Simulation summary

Compound & Symmetry & Theory & Result \\
\hline
Fe$_{2}$MnGa & P4/mmm & r2SCAN & crystallographic density D$_{x}$ 7.78 g/cm^3 \\
MnAu$_{3}$Zn$_{4}$ & C2/m & r2SCAN & computed band gap including spin-orbit coupling 0.00 eV \\
MnFeRhGa & P$\bar{4}$m2 & r2SCAN & electron occupation of the 3d subshell per manganese atom 5.5; normalized first moment of the occupied Mn 3d projected density of states about E$_{F}$ -3.20 eV; electron occupation of the 3d subshell per iron atom 6.8; normalized first moment of the occupied Fe 3d projected density of states about E$_{F}$ -2.65 eV; electron occupation of the 4d subshell per rhodium atom 8.4; normalized first moment of the occupied Rh 4d projected density of states about E$_{F}$ -3.15 eV \\
Rh$_{6}$IrGa & P4/mmm & r2SCAN & bulk modulus K 269 GPa \\
SrMnSnBr$_{6}$ & P$\bar{3}$1c & r2SCAN+U+rVV10 & formation energy -1.44 eV per atom \\
C$_{26}$H$_{28}$CoN$_{2}$O$_{10}$ & P$\bar{1}$ & r2SCAN+rVV10 & principal EFG component V$_{zz}$ at the N site -7.37 ×10²¹ V/m²; N quadrupolar asymmetry parameter η$_{Q}$ 0.19; unsigned quadrupole coupling constant (QCC) of N 3.64 MHz; maximum nitrogen nuclear quadrupole resonance (NQR) frequency 2.91 MHz; principal EFG component V$_{zz}$ at the Co site -28.6 ×10²¹ V/m²; Co quadrupolar asymmetry parameter η$_{Q}$ 0.03 \\
Hf$_{5}$ZrIn$_{6}$ & Immm & r2SCAN & optical dielectric constant (real part, 633 nm) 4.0; imaginary permittivity ε″ at 633 nm 18 \\
LaRuZn$_{2}$ & Pnma & r2SCAN & bulk modulus K 86 GPa \\
C$_{7}$H$_{4}$N$_{4}$O$_{3}$Zn & P2$_{1}$/c & r2SCAN+rVV10 & formation energy -0.41 eV per atom \\
MoPd$_{3}$Pt$_{12}$ & P4/mmm & r2SCAN & ρ × λ (worst axis) 17.7 ×10⁻¹⁶ Ω m²; transport spin polarisation -1 % \\
La2FeGa6 & Fm-3m & r2SCAN & reflectance at a wavelength of 450 nm 59 %; reflectance at a wavelength of 550 nm 57 %; reflectance at a wavelength of 633 nm 58 %; reflectance at a wavelength of 650 nm 58 % \\
RbGa$_{3}$S$_{5}$ & P2$_{1}$/c & r2SCAN+rVV10 & electron occupation of the 4p subshell per rubidium atom 6.0; centroid of the occupied Rb 4p PDOS (E$_{VBM}$ = 0) -9.91 eV; electron occupation of the 4s subshell per gallium atom 0.9; centroid of the occupied Ga 4s PDOS (E$_{VBM}$ = 0) -7.13 eV; electron occupation of the 4p subshell per gallium atom 1.7; electron occupation of the 3p subshell per sulfur atom 4.7 \\
Y$_{3}$Ag$_{3}$ZrTe$_{8}$ & R$\bar{3}$m & r2SCAN+rVV10 & principal EFG component V$_{zz}$ at the Ag site 0.40 ×10²¹ V/m²; Ag quadrupolar asymmetry parameter η$_{Q}$ 0.24; principal EFG component V$_{zz}$ at the Y site 0.43 ×10²¹ V/m²; Y quadrupolar asymmetry parameter η$_{Q}$ 0.38; principal EFG component V$_{zz}$ at the Zr site -1.61 ×10²¹ V/m²; Zr quadrupolar asymmetry parameter η$_{Q}$ 0.00 \\
LaMnInSe3 & Cmcm & r2SCAN+rVV10 shifted to the HSE06 gap & static refractive index n(0) 2.73; high-frequency dielectric constant 7.46; n at 589 nm 3.14; birefringence in the long-wavelength limit 0.146; birefringence Δn at 589 nm 0.150; direct absorption edge (α = 1 μm⁻¹) 2.25 eV \\
LaRhCuZn & R3m & r2SCAN & average Bader charge of La 1.45 e; average Bader charge of Rh -1.09 e; average Bader charge of Cu -0.41 e; average Bader charge of Zn 0.05 e \\
PdAg$_{2}$Au$_{3}$ & P2$_{1}$/m & r2SCAN & computed electronic band gap 0.00 eV \\
SrCo$_{3}$Ga$_{2}$ & P6/mmm & r2SCAN & L* (CIELAB colour) 75; color coordinate a* 4; b* value 10; C*$_{ab}$ 11 \\
Sn$_{4}$SiSe$_{6}$ & Cc & r2SCAN+rVV10 & energy separation between the two highest valence bands 0.03 eV \\
KPbYCl$_{6}$ & P$\bar{3}$1c & r2SCAN+rVV10 shifted to the HSE06 gap & direct absorption edge (α = 1 μm⁻¹) 5.70 eV; computed absorption edge offset above E$_{g}$ 0.12 eV; direct absorption edge (α = 10 μm⁻¹) 5.73 eV; direct contribution to the absorption coefficient at 589 nm 0.00 per μm; limiting efficiency of a 0.5-micrometre-thick solar cell based on the direct absorption spectrum 0.0 % \\
CuI$_{2}$Br$_{4}$ & P1 & r2SCAN+rVV10 shifted to the HSE06 gap & refractive index at 589 nm at 33° to the c axis 0.99; real part of the refractive index at 589 nm with the electric field 54° off the a axis 1.83; index of refraction at 589 nm along a principal axis tilted 36° from b 5.97 \\
LaPdGa$_{6}$ & P4/mmm & r2SCAN & Fermi-level density of states 0.30 per eV per atom \\
Y$_{2}$(SeO$_{3}$)$_{3}$ & P$\bar{1}$ & r2SCAN & elastic tensor component C$_{45}$ -0.6 GPa; elastic tensor component C$_{46}$ -1.4 GPa; elastic tensor component C$_{56}$ -2.6 GPa \\
Pd$_{5}$PtSb$_{2}$ & Pbam & r2SCAN & electronic density of states N(E$_{F}$) with SO coupling 0.79 per eV per atom \\
RhTe$_{6}$Br$_{3}$ & R$\bar{3}$c & r2SCAN shifted to the HSE06 gap + SOC & ordinary index n$_{o}$ at 589 nm (E ⊥ c) 4.36; refractive index for 589 nm light polarised parallel to the c-axis 4.93 \\